According to vdW-DF2, ZnNiN (P4/mmm, No. 123) (remark: doubtful: the average over energy may be far from the value at the Fermi level itself, and can even change the other way) has a N(E) within ~0.2 eV of EF of 0.861 states/eV per atom.
At the PBEsol level, CuAl₃ (P6₃/mmc, No. 194) shows a N(E) within ~0.2 eV of EF of 0.400 states/eV per atom.
According to HSE12s, Nb₈Au (I4/mmm, No. 139) ((001) in-plane biaxial strain of -1%) has a N(E) within ~0.2 eV of EF of 0.746 states/eV per atom, a strain energy Es of 2.960 meV atom⁻¹ and a mean in-plane stress (negative in compression) of -2.697 GPa.
At the PBEsol level, CdPbP₂ (P-4m2, No. 115) shows a N(E) within ~0.2 eV of EF of 0.101 states/eV per atom, a Hill shear modulus of 23.26 GPa, a VRH-averaged elastic modulus E of 61.44 GPa, a single-crystal elastic constant C11 of 90.34 GPa, a single-crystal elastic constant C12 of 33.74 GPa and a single-crystal elastic constant C13 of 47.40 GPa.
At the HSE06 level, Ru₂PtAl₃ (P4/mmm, No. 123) (pressure: 5 GPa) shows a N(E) within ~0.2 eV of EF of 0.195 states/eV per atom.
According to MN12-L, ScHfAl₄ (F-43m, No. 216) has a N(E) within ~0.2 eV of EF of 0.305 states/eV per atom.
According to LDA, Ru₃Ir₄Co (Amm2, No. 38) has a N(E) within ~0.2 eV of EF of 1.078 states/eV per atom.
According to LDA, InPSTe₂ (Imm2, No. 44) (pressure: 0.5 GPa) (remark: doubtful) has a N(E) within ~0.2 eV of EF of 0.381 states/eV per atom.
According to WC, SrMgAg₂In₂ (P-3m1, No. 164) has a N(E) within ~0.2 eV of EF of 0.425 states/eV per atom.
At the r2SCAN+rVV10 level, HNiSe₂ (Pmn2₁, No. 31) shows a N(E) within ~0.2 eV of EF of 0.235 states/eV per atom.
At the rMS-RPBEl level, YReNi₄ (F-43m, No. 216) shows a N(E) within ~0.2 eV of EF of 1.011 states/eV per atom, a near-EF spin polarization of -30.47 % and a largest on-site spin moment of 1.611 μ_B.
According to LDA, CsMg₂Pb₂As₃ (Pmmm, No. 47) has a N(E) within ~0.2 eV of EF of 0.124 states/eV per atom.